Compound, Symmetry, System, Method, Remark, Net spin on all the Hf atoms [electrons], Net spin on all the O atoms [electrons], Net spin on all the Ta atoms [electrons]
polar orthorhombic hafnia, Pca2_1, "Ta-on-Hf substitution, spin-1/2 center with charge 0 and roughly C1 symmetry", DD-PBE0 on HSE06 geometries, the electron may be partly the host's own, 0.06, 0.24, 0.70